{"compound": "AuCuMn2Sb2", "space_group": "#8", "system": "+0.5% [001] uniaxial strain", "method": "MACE-MPA-0 (machine-learned potential)", "energy relative to the unstrained cell [meV/atom]": 0.082, "uniaxial stress, positive in tension [GPa]": 0.253}
{"compound": "HfSnGe2O8", "space_group": "#35", "method": "HSE06@PBE", "calculated band gap [eV]": 3.60}
{"compound": "Pd2CoNi", "space_group": "#187", "method": "GGA-PBEsol", "remark": "doubtful", "density of states within about 0.2 eV of the Fermi level [states/eV per atom]": 1.342, "spin polarisation near the Fermi level [%]": -77.37}
{"compound": "MnCu2In", "space_group": "#225", "method": "GGA-PBE", "energy of formation [eV per atom]": 0.07}
{"compound": "yttrium indate", "space_group": "#161", "method": "GGA-PBE", "mean electron mass [electron masses]": 0.39}
{"compound": "Cd2InSbO2", "space_group": "#139", "system": "at a pressure of 7.5 GPa", "method": "WC", "density of states within about 0.2 eV of the Fermi level [states/eV per atom]": 0.110}
{"compound": "Pt8Bi2Te", "space_group": "#123", "system": "at a pressure of 3 GPa", "method": "LDA (VWN)", "density of states within about 0.4 eV of the Fermi level [states/eV per atom]": 0.424}
{"compound": "Ge3Si3C", "space_group": "#8", "method": "LDA", "remark": "doubtful: it includes the strain energy of another functional's geometry", "energy of formation [eV per atom]": 0.24}
{"compound": "RuCuAl12", "space_group": "#38", "method": "r²SCAN", "density of states within about 0.4 eV of the Fermi level [states/eV per atom]": 0.384}
{"compound": "MnFeNi6", "space_group": "#123", "method": "GGA-PBEsol", "energy of formation [eV per atom]": -0.09}
{"compound": "InGa3Te4", "space_group": "P3m1", "method": "PBE+D3(BJ)", "remark": "without LO-TO splitting", "top optical phonon [cm⁻¹]": 277}
{"compound": "WTiO4", "space_group": "#30", "method": "GGA-PBE", "remark": "doubtful: it includes the strain energy of another functional's geometry", "energy of formation [eV per atom]": -2.37}